| compound | symmetry | case | theory | remark | binding energy of interstitial P to the vacancy (positive if they attract, without zero-point energy) [eV] | binding energy of interstitial P to the vacancy (positive if they attract, with zero-point energy from r2SCAN) [eV] |
|---|---|---|---|---|---|---|
| Mo3Al | Pm-3n | one P atom captured by the Al monovacancy, P adjacent to 12 Mo | RPBE on rescaled r2SCAN geometries | not checked against measurements | 7.33 | 7.36 |